Relaxed structures from a DFT study of C on Al's site at the threading edge (a-type) dislocation in AlN (P63mc)

They can include metastable forms and reference structures, such as a clean host or a free molecule. Learned potentials proposed many of the starting structures, and made any amorphous part.

The defect in the perfect supercell (Al335CN336, charge -1), relaxed in r2SCAN:
672
Lattice="17.088 -18.8346 0 20.1949 18.8346 0 0 0 9.9566" pbc="T T T"
N 15.552 -14.367 1.859
N 18.622 -14.367 1.859
N 21.739 -14.355 1.882
N 10.876 -11.662 1.882
N 13.984 -11.667 1.876
N 17.087 -11.664 1.881
N 20.19 -11.667 1.876
N 23.298 -11.662 1.882
N 9.321 -8.969 1.883
N 12.429 -8.972 1.882
N 15.535 -8.972 1.882
N 18.639 -8.973 1.882
N 21.745 -8.973 1.882
N 24.853 -8.97 1.884
N 7.766 -6.277 1.883
N 10.874 -6.279 1.884
N 13.981 -6.28 1.884
N 17.087 -6.28 1.884
N 20.193 -6.28 1.884
N 23.3 -6.28 1.884
N 26.408 -6.278 1.885
N 29.516 -6.276 1.884
N 6.211 -3.585 1.882
N 9.319 -3.587 1.883
N 12.426 -3.588 1.884
N 15.533 -3.589 1.885
N 18.64 -3.589 1.885
N 21.747 -3.589 1.885
N 24.855 -3.588 1.885
N 27.963 -3.587 1.884
N 31.071 -3.584 1.882
N 1.547 -0.872 1.858
N 4.656 -0.894 1.881
N 7.763 -0.896 1.882
N 10.871 -0.897 1.884
N 13.979 -0.898 1.885
N 17.087 -0.898 1.885
N 20.194 -0.898 1.885
N 23.302 -0.897 1.885
N 26.41 -0.897 1.884
N 29.519 -0.896 1.882
N 32.626 -0.894 1.881
N 35.734 -0.872 1.859
N 3.082 1.787 1.859
N 6.204 1.794 1.876
N 9.315 1.793 1.882
N 12.425 1.793 1.885
N 15.533 1.793 1.885
N 18.64 1.793 1.886
N 21.748 1.793 1.885
N 24.857 1.794 1.885
N 27.966 1.794 1.882
N 31.077 1.794 1.876
N 34.199 1.787 1.859
N 7.763 4.483 1.882
N 10.871 4.484 1.884
N 13.979 4.484 1.885
N 17.087 4.484 1.886
N 20.194 4.484 1.885
N 23.302 4.484 1.885
N 26.41 4.484 1.884
N 29.519 4.484 1.882
N 32.63 4.48 1.882
N 9.319 7.175 1.884
N 12.426 7.176 1.885
N 15.534 7.176 1.885
N 18.641 7.176 1.885
N 21.748 7.176 1.885
N 24.855 7.176 1.884
N 27.963 7.175 1.884
N 10.873 9.867 1.885
N 13.981 9.868 1.884
N 17.088 9.868 1.884
N 20.194 9.868 1.884
N 23.301 9.868 1.884
N 26.408 9.868 1.884
N 15.536 12.561 1.882
N 18.642 12.561 1.882
N 21.747 12.561 1.882
N 24.853 12.561 1.882
N 17.092 15.255 1.876
N 20.194 15.258 1.882
N 23.297 15.255 1.876
Al 14.005 -15.261 2.461
Al 20.169 -15.261 2.461
Al 17.087 -15.249 2.539
Al 12.434 -12.564 2.47
Al 15.538 -12.578 2.461
Al 18.636 -12.578 2.461
Al 21.74 -12.564 2.47
Al 10.876 -9.869 2.472
Al 13.983 -9.877 2.469
Al 17.087 -9.878 2.472
Al 20.19 -9.877 2.469
Al 23.298 -9.87 2.472
Al 26.407 -9.866 2.473
Al 9.319 -7.175 2.472
Al 12.427 -7.18 2.472
Al 15.534 -7.182 2.472
Al 18.639 -7.182 2.473
Al 21.746 -7.181 2.472
Al 24.854 -7.177 2.473
Al 27.963 -7.173 2.473
Al 4.652 -4.475 2.469
Al 7.761 -4.481 2.472
Al 10.871 -4.485 2.473
Al 13.979 -4.488 2.473
Al 17.086 -4.489 2.474
Al 20.194 -4.488 2.474
Al 23.302 -4.487 2.474
Al 26.411 -4.484 2.473
Al 29.52 -4.48 2.473
Al 3.089 -1.779 2.46
Al 6.203 -1.788 2.472
Al 9.313 -1.792 2.472
Al 12.423 -1.795 2.473
Al 15.532 -1.796 2.474
Al 18.64 -1.796 2.474
Al 21.749 -1.795 2.474
Al 24.858 -1.794 2.474
Al 27.968 -1.791 2.473
Al 31.079 -1.788 2.472
Al 34.192 -1.778 2.461
Al 1.55 0.899 2.539
Al 4.638 0.904 2.461
Al 7.754 0.899 2.469
Al 10.867 0.897 2.473
Al 13.977 0.896 2.474
Al 17.086 0.896 2.474
Al 20.195 0.896 2.474
Al 23.304 0.897 2.474
Al 26.414 0.898 2.473
Al 29.527 0.9 2.469
Al 32.643 0.905 2.461
Al 35.731 0.899 2.539
Al 6.202 3.585 2.47
Al 9.314 3.587 2.472
Al 12.424 3.587 2.474
Al 15.532 3.588 2.474
Al 18.641 3.588 2.475
Al 21.749 3.588 2.474
Al 24.858 3.588 2.474
Al 27.968 3.587 2.472
Al 31.079 3.585 2.47
Al 7.762 6.276 2.472
Al 10.871 6.278 2.473
Al 13.979 6.279 2.474
Al 17.087 6.28 2.474
Al 20.195 6.28 2.474
Al 23.302 6.28 2.474
Al 26.411 6.279 2.473
Al 29.519 6.277 2.471
Al 12.427 8.971 2.473
Al 15.535 8.972 2.474
Al 18.641 8.973 2.473
Al 21.748 8.972 2.473
Al 24.855 8.972 2.473
Al 27.962 8.97 2.472
Al 13.984 11.665 2.472
Al 17.09 11.666 2.472
Al 20.195 11.666 2.472
Al 23.299 11.666 2.472
Al 26.405 11.664 2.472
Al 15.542 14.36 2.469
Al 18.644 14.362 2.47
Al 21.745 14.362 2.47
Al 20.194 17.07 2.461
N 17.087 -17.04 2.665
N 13.978 -15.246 4.362
N 20.196 -15.246 4.362
N 17.087 -15.107 4.441
N 12.424 -12.553 4.37
N 21.751 -12.553 4.37
N 15.518 -12.535 4.361
N 18.656 -12.535 4.361
N 10.872 -9.865 4.372
N 13.976 -9.86 4.37
N 17.087 -9.865 4.371
N 20.198 -9.861 4.37
N 23.302 -9.865 4.372
N 26.409 -9.865 4.373
N 9.319 -7.174 4.373
N 12.425 -7.174 4.372
N 15.533 -7.176 4.373
N 18.641 -7.176 4.373
N 21.749 -7.174 4.373
N 24.855 -7.175 4.374
N 27.962 -7.174 4.373
N 4.662 -4.49 4.37
N 7.765 -4.484 4.372
N 10.872 -4.484 4.373
N 13.979 -4.485 4.374
N 17.087 -4.486 4.374
N 20.194 -4.485 4.374
N 23.302 -4.484 4.374
N 26.409 -4.484 4.374
N 29.516 -4.484 4.373
N 3.116 -1.817 4.36
N 6.214 -1.794 4.371
N 9.319 -1.793 4.372
N 12.426 -1.794 4.374
N 15.533 -1.794 4.374
N 18.64 -1.795 4.375
N 21.748 -1.794 4.375
N 24.855 -1.794 4.374
N 27.962 -1.793 4.373
N 31.068 -1.794 4.371
N 34.165 -1.817 4.361
N 1.673 0.828 4.441
N 35.608 0.828 4.441
N 4.685 0.9 4.36
N 7.773 0.898 4.37
N 10.874 0.897 4.373
N 13.98 0.897 4.374
N 17.087 0.896 4.375
N 20.194 0.896 4.375
N 23.301 0.897 4.374
N 26.407 0.897 4.373
N 29.509 0.898 4.37
N 32.596 0.9 4.361
N 6.217 3.589 4.37
N 9.321 3.588 4.373
N 12.427 3.588 4.374
N 15.534 3.587 4.375
N 18.641 3.587 4.375
N 21.748 3.587 4.375
N 24.854 3.588 4.374
N 27.96 3.588 4.372
N 31.064 3.589 4.37
N 7.768 6.279 4.372
N 10.874 6.279 4.373
N 13.981 6.278 4.374
N 17.087 6.278 4.375
N 20.194 6.278 4.374
N 23.301 6.278 4.374
N 26.407 6.279 4.373
N 29.513 6.279 4.372
N 12.427 8.969 4.374
N 15.534 8.969 4.374
N 18.641 8.969 4.374
N 21.747 8.969 4.373
N 24.854 8.969 4.373
N 27.96 8.969 4.373
N 13.98 11.659 4.373
N 17.087 11.659 4.373
N 20.194 11.658 4.372
N 23.301 11.659 4.372
N 26.408 11.659 4.372
N 15.532 14.345 4.37
N 18.64 14.347 4.37
N 21.748 14.347 4.37
N 20.194 17.039 4.362
Al 17.087 -17.04 4.668
Al 21.742 -14.353 4.955
Al 15.523 -14.327 4.977
Al 18.651 -14.327 4.977
Al 10.875 -11.661 4.961
Al 13.979 -11.656 4.96
Al 17.087 -11.67 4.951
Al 20.195 -11.657 4.96
Al 23.299 -11.662 4.961
Al 9.32 -8.969 4.962
Al 12.427 -8.97 4.961
Al 15.534 -8.974 4.96
Al 18.64 -8.975 4.96
Al 21.747 -8.97 4.962
Al 24.854 -8.97 4.962
Al 7.765 -6.277 4.962
Al 10.872 -6.279 4.962
Al 13.98 -6.281 4.962
Al 17.087 -6.282 4.962
Al 20.193 -6.282 4.962
Al 23.301 -6.28 4.963
Al 26.409 -6.278 4.963
Al 29.517 -6.276 4.962
Al 6.209 -3.584 4.96
Al 9.317 -3.587 4.962
Al 12.425 -3.589 4.963
Al 15.533 -3.59 4.963
Al 18.64 -3.59 4.963
Al 21.748 -3.589 4.963
Al 24.856 -3.588 4.963
Al 27.965 -3.586 4.962
Al 31.073 -3.584 4.96
Al 1.568 -0.917 4.976
Al 4.65 -0.891 4.951
Al 7.761 -0.895 4.96
Al 10.87 -0.897 4.962
Al 13.978 -0.898 4.963
Al 17.086 -0.898 4.964
Al 20.194 -0.898 4.964
Al 23.303 -0.897 4.963
Al 26.411 -0.896 4.962
Al 29.52 -0.895 4.96
Al 32.631 -0.891 4.952
Al 35.714 -0.917 4.976
Al 3.131 1.791 4.976
Al 6.216 1.793 4.96
Al 9.318 1.794 4.962
Al 12.425 1.793 4.963
Al 15.532 1.793 4.964
Al 18.641 1.793 4.964
Al 21.749 1.793 4.964
Al 24.857 1.794 4.963
Al 27.963 1.794 4.962
Al 31.066 1.794 4.96
Al 34.15 1.792 4.977
Al 7.763 4.484 4.961
Al 10.871 4.484 4.963
Al 13.979 4.485 4.963
Al 17.087 4.485 4.964
Al 20.195 4.485 4.964
Al 23.302 4.485 4.963
Al 26.41 4.485 4.962
Al 29.518 4.485 4.961
Al 32.627 4.482 4.955
Al 9.318 7.175 4.962
Al 12.426 7.176 4.963
Al 15.533 7.176 4.963
Al 18.641 7.177 4.963
Al 21.748 7.177 4.963
Al 24.856 7.176 4.963
Al 27.963 7.175 4.962
Al 10.873 9.867 4.963
Al 13.981 9.868 4.963
Al 17.088 9.868 4.963
Al 20.195 9.869 4.962
Al 23.301 9.868 4.962
Al 26.408 9.867 4.962
Al 15.535 12.558 4.962
Al 18.642 12.56 4.961
Al 21.747 12.56 4.961
Al 24.854 12.558 4.961
Al 17.086 15.245 4.96
Al 23.303 15.245 4.96
Al 20.194 15.254 4.955
N 17.087 -17.041 6.665
N 15.516 -14.346 6.866
N 18.658 -14.346 6.866
N 21.752 -14.347 6.856
N 10.873 -11.659 6.861
N 13.983 -11.661 6.864
N 17.087 -11.665 6.855
N 20.191 -11.661 6.864
N 23.301 -11.659 6.861
N 9.32 -8.968 6.862
N 12.428 -8.97 6.863
N 15.534 -8.971 6.861
N 18.64 -8.972 6.861
N 21.746 -8.97 6.863
N 24.854 -8.969 6.863
N 7.766 -6.277 6.862
N 10.874 -6.279 6.863
N 13.981 -6.28 6.862
N 17.087 -6.28 6.863
N 20.193 -6.28 6.863
N 23.3 -6.279 6.863
N 26.408 -6.278 6.863
N 29.516 -6.276 6.863
N 6.211 -3.585 6.861
N 9.319 -3.587 6.862
N 12.426 -3.588 6.863
N 15.533 -3.589 6.863
N 18.64 -3.589 6.864
N 21.747 -3.589 6.864
N 24.855 -3.588 6.863
N 27.962 -3.587 6.862
N 31.07 -3.585 6.861
N 1.548 -0.914 6.865
N 4.655 -0.894 6.854
N 7.764 -0.896 6.861
N 10.872 -0.897 6.863
N 13.979 -0.898 6.864
N 17.087 -0.898 6.864
N 20.194 -0.898 6.864
N 23.302 -0.898 6.864
N 26.409 -0.897 6.863
N 29.517 -0.896 6.861
N 32.627 -0.894 6.855
N 35.734 -0.914 6.866
N 3.119 1.807 6.866
N 6.21 1.793 6.864
N 9.318 1.793 6.863
N 12.425 1.793 6.864
N 15.533 1.793 6.864
N 18.64 1.793 6.864
N 21.748 1.793 6.864
N 24.856 1.793 6.864
N 27.964 1.793 6.863
N 31.071 1.793 6.864
N 34.163 1.807 6.866
N 7.767 4.484 6.861
N 10.873 4.484 6.863
N 13.98 4.484 6.864
N 17.087 4.484 6.864
N 20.194 4.484 6.864
N 23.302 4.484 6.864
N 26.409 4.484 6.863
N 29.515 4.485 6.861
N 32.617 4.487 6.856
N 9.32 7.175 6.863
N 12.427 7.176 6.863
N 15.534 7.176 6.864
N 18.641 7.176 6.864
N 21.748 7.176 6.863
N 24.855 7.176 6.863
N 27.962 7.176 6.862
N 10.873 9.867 6.863
N 13.98 9.867 6.863
N 17.087 9.867 6.863
N 20.194 9.867 6.863
N 23.301 9.867 6.863
N 26.408 9.867 6.863
N 15.534 12.559 6.863
N 18.64 12.557 6.861
N 21.748 12.557 6.861
N 24.854 12.559 6.862
N 20.194 15.242 6.856
N 17.087 15.251 6.864
N 23.301 15.251 6.863
Al 17.087 -15.311 7.342
Al 1.497 0.929 7.341
Al 35.785 0.93 7.342
Al 12.431 -12.561 7.448
Al 21.743 -12.562 7.449
Al 17.087 -9.879 7.447
Al 6.201 -1.787 7.447
Al 31.08 -1.787 7.447
Al 6.206 3.586 7.449
Al 31.075 3.587 7.449
Al 18.643 14.357 7.449
Al 21.745 14.357 7.448
Al 13.981 -15.247 7.451
Al 20.194 -15.247 7.451
Al 15.54 -12.574 7.453
Al 18.634 -12.574 7.453
Al 10.875 -9.868 7.451
Al 13.983 -9.874 7.451
Al 20.19 -9.874 7.451
Al 23.299 -9.869 7.451
Al 26.407 -9.866 7.452
Al 9.319 -7.175 7.451
Al 12.427 -7.179 7.452
Al 15.534 -7.182 7.451
Al 18.639 -7.182 7.451
Al 21.746 -7.18 7.452
Al 24.855 -7.176 7.452
Al 27.963 -7.173 7.452
Al 4.654 -4.477 7.451
Al 7.762 -4.481 7.451
Al 10.871 -4.485 7.452
Al 13.979 -4.488 7.452
Al 17.086 -4.489 7.452
Al 20.194 -4.488 7.452
Al 23.302 -4.486 7.452
Al 26.411 -4.484 7.452
Al 29.52 -4.48 7.451
Al 3.094 -1.779 7.453
Al 9.313 -1.792 7.451
Al 12.423 -1.795 7.452
Al 15.532 -1.796 7.452
Al 18.64 -1.796 7.453
Al 21.749 -1.795 7.453
Al 24.858 -1.794 7.452
Al 27.968 -1.791 7.451
Al 34.188 -1.779 7.453
Al 4.641 0.9 7.453
Al 7.757 0.898 7.451
Al 10.868 0.897 7.452
Al 13.978 0.896 7.453
Al 17.086 0.896 7.453
Al 20.195 0.896 7.453
Al 23.304 0.897 7.453
Al 26.413 0.897 7.452
Al 29.524 0.899 7.451
Al 32.641 0.901 7.453
Al 9.315 3.587 7.451
Al 12.424 3.587 7.452
Al 15.533 3.588 7.453
Al 18.641 3.588 7.453
Al 21.749 3.588 7.453
Al 24.857 3.588 7.452
Al 27.966 3.588 7.451
Al 7.763 6.276 7.451
Al 10.871 6.278 7.452
Al 13.979 6.279 7.453
Al 17.087 6.28 7.453
Al 20.195 6.28 7.453
Al 23.302 6.279 7.452
Al 26.41 6.279 7.452
Al 29.518 6.277 7.451
Al 12.427 8.971 7.452
Al 15.534 8.972 7.452
Al 18.641 8.972 7.452
Al 21.748 8.972 7.452
Al 24.855 8.971 7.452
Al 27.962 8.97 7.452
Al 13.983 11.664 7.452
Al 17.089 11.664 7.451
Al 20.195 11.665 7.451
Al 23.3 11.664 7.451
Al 26.406 11.663 7.452
Al 15.539 14.358 7.451
Al 20.194 17.042 7.451
N 17.087 -15.48 9.258
N 13.983 -15.248 9.345
N 20.191 -15.249 9.345
N 12.43 -12.563 9.348
N 21.744 -12.563 9.348
N 17.087 -9.883 9.349
N 6.198 -1.785 9.348
N 31.084 -1.784 9.349
N 1.351 1.014 9.257
N 35.931 1.014 9.258
N 6.205 3.588 9.348
N 31.076 3.588 9.348
N 18.645 14.357 9.348
N 21.744 14.357 9.348
N 20.194 17.045 9.345
N 15.554 -12.609 9.351
N 18.62 -12.609 9.351
N 10.874 -9.868 9.351
N 13.987 -9.883 9.351
N 20.187 -9.883 9.351
N 23.299 -9.869 9.351
N 26.408 -9.866 9.352
N 9.318 -7.174 9.351
N 12.428 -7.181 9.352
N 15.534 -7.182 9.351
N 18.64 -7.183 9.351
N 21.745 -7.181 9.352
N 24.855 -7.176 9.352
N 27.964 -7.173 9.352
N 4.648 -4.469 9.351
N 7.761 -4.48 9.351
N 10.871 -4.485 9.352
N 13.979 -4.487 9.352
N 17.087 -4.488 9.352
N 20.194 -4.488 9.352
N 23.301 -4.486 9.353
N 26.411 -4.483 9.352
N 29.521 -4.48 9.351
N 9.313 -1.792 9.351
N 12.424 -1.794 9.352
N 15.532 -1.795 9.353
N 18.64 -1.795 9.353
N 21.748 -1.795 9.353
N 24.858 -1.794 9.352
N 27.968 -1.791 9.351
N 3.071 -1.749 9.351
N 34.21 -1.749 9.352
N 4.604 0.905 9.351
N 7.747 0.899 9.351
N 10.866 0.897 9.352
N 13.978 0.897 9.353
N 17.086 0.896 9.353
N 20.195 0.896 9.353
N 23.304 0.897 9.353
N 26.415 0.898 9.352
N 29.534 0.9 9.351
N 32.678 0.905 9.351
N 9.316 3.587 9.351
N 12.425 3.587 9.352
N 15.533 3.587 9.353
N 18.641 3.587 9.353
N 21.748 3.587 9.353
N 24.856 3.588 9.352
N 27.965 3.588 9.351
N 7.764 6.277 9.351
N 10.873 6.278 9.352
N 13.98 6.279 9.353
N 17.087 6.279 9.353
N 20.194 6.279 9.353
N 23.302 6.279 9.352
N 26.409 6.279 9.352
N 29.517 6.278 9.351
N 12.428 8.971 9.352
N 15.535 8.971 9.352
N 18.641 8.97 9.352
N 21.748 8.97 9.352
N 24.854 8.971 9.352
N 27.961 8.97 9.351
N 13.985 11.665 9.352
N 17.089 11.664 9.351
N 20.194 11.663 9.351
N 23.299 11.663 9.351
N 26.404 11.665 9.351
N 15.546 14.366 9.351
C 17.088 -17.041 9.825
Al 15.58 -14.446 9.916
Al 18.595 -14.446 9.916
Al 21.731 -14.36 9.941
Al 10.882 -11.665 9.939
Al 13.999 -11.692 9.935
Al 17.087 -11.688 9.941
Al 20.175 -11.692 9.935
Al 23.292 -11.666 9.939
Al 9.322 -8.97 9.94
Al 12.434 -8.98 9.939
Al 15.537 -8.983 9.939
Al 18.636 -8.983 9.939
Al 21.74 -8.981 9.939
Al 24.851 -8.972 9.941
Al 7.764 -6.274 9.94
Al 10.874 -6.281 9.94
Al 13.981 -6.285 9.94
Al 17.087 -6.286 9.94
Al 20.192 -6.285 9.941
Al 23.299 -6.283 9.941
Al 26.409 -6.278 9.941
Al 29.519 -6.273 9.941
Al 6.203 -3.578 9.939
Al 9.315 -3.586 9.94
Al 12.424 -3.59 9.941
Al 15.532 -3.591 9.941
Al 18.64 -3.591 9.942
Al 21.748 -3.591 9.942
Al 24.856 -3.588 9.941
Al 27.967 -3.584 9.94
Al 31.078 -3.577 9.939
Al 4.635 -0.883 9.94
Al 7.752 -0.894 9.939
Al 10.866 -0.897 9.941
Al 13.977 -0.898 9.941
Al 17.086 -0.899 9.942
Al 20.195 -0.899 9.942
Al 23.304 -0.898 9.942
Al 26.415 -0.896 9.941
Al 29.529 -0.893 9.939
Al 32.647 -0.882 9.941
Al 1.493 -0.809 9.916
Al 35.789 -0.809 9.916
Al 3 1.802 9.916
Al 6.175 1.794 9.935
Al 9.305 1.793 9.939
Al 12.42 1.793 9.941
Al 15.531 1.793 9.942
Al 18.64 1.793 9.942
Al 21.75 1.793 9.942
Al 24.861 1.793 9.941
Al 27.977 1.793 9.939
Al 31.106 1.794 9.935
Al 34.281 1.802 9.916
Al 7.756 4.48 9.939
Al 10.868 4.483 9.941
Al 13.978 4.485 9.942
Al 17.087 4.485 9.942
Al 20.195 4.485 9.942
Al 23.304 4.485 9.941
Al 26.414 4.484 9.941
Al 29.525 4.481 9.939
Al 32.638 4.476 9.941
Al 9.315 7.173 9.94
Al 12.425 7.176 9.941
Al 15.533 7.178 9.942
Al 18.641 7.178 9.942
Al 21.749 7.178 9.941
Al 24.857 7.177 9.941
Al 27.966 7.175 9.94
Al 10.873 9.867 9.941
Al 13.982 9.871 9.941
Al 17.088 9.872 9.941
Al 20.195 9.872 9.94
Al 23.301 9.871 9.94
Al 26.408 9.87 9.94
Al 15.54 12.57 9.939
Al 18.642 12.568 9.939
Al 21.747 12.568 9.939
Al 24.849 12.57 9.939
Al 17.106 15.28 9.935
Al 20.194 15.267 9.941
Al 23.283 15.28 9.935
